{"formula": "triclinic RhPS4", "sg": "P-1", "xc": "r2SCAN+rVV10", "mass-specific isochoric heat capacity at 298 K [J/g·K]": 0.482}
{"formula": "trigonal MoSrSbO6", "sg": "P-31c", "xc": "r2SCAN+U", "square root of the per-axis mean-square displacement (MSD) of Sr at 298 K [angstrom]": 0.097, "square root of the per-axis mean-square displacement (MSD) of Mo at 298 K [angstrom]": 0.079, "square root of the per-axis mean-square displacement (MSD) of Sb at 298 K [angstrom]": 0.077, "square root of the per-axis mean-square displacement (MSD) of O at 298 K [angstrom]": 0.098}
{"formula": "tetragonal Hg2GeSe4", "sg": "I-4", "xc": "r2SCAN+SOC", "remark": "The undoped crystal's own electrons and holes change the coefficient by 10 μV/K or more up to 10¹⁹ per cm³ at 900 K, and the second set's often at heavier doping and lower temperature too. Those values hang on the gap, and on giving electrons and holes the same relaxation time. r2SCAN usually makes a gap too narrow. HSE06 gives these bands a gap of 1.14 eV", "intrinsic σ/τ along the a axis at 600 K [×10¹⁸ per Ω m s]": 0.0041, "intrinsic σ/τ along the a axis at 900 K [×10¹⁸ per Ω m s]": 0.080, "intrinsic σ/τ along c at 600 K [×10¹⁸ per Ω m s]": 0.0036, "intrinsic σ/τ along c at 900 K [×10¹⁸ per Ω m s]": 0.069}
{"formula": "orthorhombic calcium selenate", "sg": "Cmce", "case": "600 K", "xc": "DFT-r2SCAN", "frequency at 50% cumulative lattice thermal conductivity [cm⁻¹]": 60, "frequency at 90% cumulative lattice thermal conductivity [cm⁻¹]": 190}